{"formula": "Pd6AgBi", "sg": "P4/mmm", "xc": "DFT-LDA", "volume [Å³ per atom]": 16}